First-principles data

Formula	Space group	System	Functional	Remark	Result
silver bismuth gallium oxide AgBi₂GaO₅	P2₁/c	-	r2SCAN+rVV10	-	formation energy from the elements -1.31 eV atom⁻¹
technetium manganese carbide TcMn₂C	Pnma	-	DFT (PBEsol)	-	magnetic moment 0.00 μ_B/atom
AgZnBSe₃	Cc	-	r2SCAN+rVV10	-	formation energy from the elements -0.35 eV atom⁻¹
Co13Ir4B2	Cmmm	double counting: fixed, bands: r2scan, kelvin: 600	r2SCAN+DMFT at 600 K with a fixed double counting, paramagnetic	-	E_g (DMFT, paramagnetic) 0.0 eV
magnesium vanadium oxide Mg₂VO₄	Cm	compare: mixture	DFT (LDA)	-	LDA equilibrium volume 9.99 A^3/atom; LDA formation energy -2.775 eV atom⁻¹; largest atomic magnetic moment in the local density approximation 0.77 μ_B
nickel indium oxide NiIn₃O₆	P1̄	-	r2SCAN+U	-	formation energy from the elements -1.65 eV atom⁻¹
Ag2AlSn3Ge3	Pmma	no spin	DFT (r2SCAN)	-	crystal density 6.09 g/cm^3; atomization energy per atom 3.38 eV atom⁻¹; electronic DOS g(E_F) 0.112 per eV per atom
Ta₂ON₂	Pca2₁	-	DFT (r2SCAN)	-	formation energy from the elements -1.81 eV atom⁻¹
yttrium nickel fluoride YNi₂F₇	Pnma	-	r2SCAN+U	-	maximum atomic magnetic moment μ_max 1.75 μ_B; magnetization 0.00 T; energy gain of the FM state over the most stable alternative spin configuration -12 meV per magnetic atom
zirconium niobium molybdenum arsenide ZrNb₂MoAs₄	Pm	(210) slab	DFT (r2SCAN)	-	surface formation energy 1.43 J/m²
LaCu3AlTc3O12	R-3	transition: Curie	HSE06 fit to orders	-	Curie-Weiss temperature from HSE06 energy mapping -637 K
K₄(S₂)(CO₃)	Amm2	-	DFT (r2SCAN)	-	cell volume per atom 20.7 A^3/atom
intermetallic PdPtAl₄	P4/mmm	-	DFT (r2SCAN)	-	bulk modulus K 130 GPa
TiWN2	Imm2	-	DFT (r2SCAN)	-	formation energy from the elements -1.22 eV atom⁻¹
Sr₇P₂O₄	I4/mmm	-	DFT (r2SCAN)	-	cell volume per atom 24.3 A^3/atom
CrVSiO5	C2/c	-	hybrid DFT (HSE06)	the magnetic order is undecided	maximum atomic magnetic moment μ_max 2.43 μ_B; magnetization 0.00 T; energy gain of the FM state over the most stable alternative spin configuration -110 meV per magnetic atom
barium gallium oxide Ba₂GaO₃	P2₁/c	-	DFT (r2SCAN)	-	crystal density 5.61 g/cm^3; decomposition energy ΔE_d (compound minus competing phases) 22 meV atom⁻¹; atomization energy per atom 5.10 eV atom⁻¹
FePd5Si3	Amm2	double counting: fixed, bands: pbesol, kelvin: 600	PBEsol+DMFT at 600 K with a fixed double counting	-	magnetic-ion share of the DMFT DOS at the gap edge where that share is smaller (0 if gapless or if a wide band sets the gap) 0.00 %
aluminum molybdenum nitride AlMo₄N₅	I4̄	-	DFT (r2SCAN)	-	theoretical minimum vertical gap between the valence and conduction bands 0.64 eV
strontium nickel fluoride SrNiF₆	R3̄	-	r2SCAN, harmonic	-	min. optical phonon freq. at Γ (DFT-r2SCAN, neg. if imag.) 80 cm-1; max. phonon frequency at q = 0 (r2SCAN, without NAC) 636 cm-1; lowest cell-doubling phonon frequency (r2SCAN, negative if imaginary) 66 cm-1; phonon ω_min (r2SCAN, negative if imaginary, else 0) 0 cm-1; max. phonon freq. (r2SCAN) 696 cm-1; average phonon frequency (r2SCAN) 314 cm-1
sodium europium niobium oxide NaEuNb₂O₆	Fm3̄m	-	DFT (r2SCAN)	-	modulus of rigidity (G) 99 GPa; E-modulus 254 GPa
Na2NiCoO4	Imma	(110) surface	DFT (r2SCAN)	-	surface formation energy 0.77 J/m²
CuMoS2	P21/c	-	r2SCAN+rVV10	-	formation energy from the elements -0.67 eV atom⁻¹
La2FeRhTe6	P-1	-	r2SCAN+rVV10	-	crystal density 7.02 g/cm^3; decomposition energy ΔE_d (compound minus competing phases) 94 meV atom⁻¹; atomization energy per atom 4.46 eV atom⁻¹; electronic DOS g(E_F) 0.23 per eV per atom
intermetallic Ti₆Sn₅	P6₃/mmc	-	DFT (r2SCAN)	-	formation energy from the elements -0.40 eV atom⁻¹
scandium gallium titanium oxide Sc₂GaTiO₆	Pbcm	-	r2SCAN+U	-	magnetic moment 0.00 μ_B/atom
platinum titanium sulfide PtTiS₂	P3m1	-	DFT (r2SCAN)	-	formation energy from the elements -0.82 eV atom⁻¹
yttrium vanadium oxide YVO₄	Pbcn	spin-paired calculation	DFT (r2SCAN)	-	formation energy from the elements -3.26 eV atom⁻¹
Cu2SiO3	C2	-	DFT (r2SCAN)	-	crystal density 4.29 g/cm^3; atomization energy per atom 5.22 eV atom⁻¹
silver iron bromide AgFeBr₄	P4̄2c	-	r2SCAN+U+rVV10	-	formation energy from the elements -0.55 eV atom⁻¹
Y2Cu2MgS5	C2/m	-	r2SCAN+rVV10	-	theoretical energy band gap 1.02 eV
C-type Lu₂Si₂O₇	-	-	DFT (r2SCAN)	-	clamped-ion permittivity ε_∞ computed with the r2SCAN functional 3.10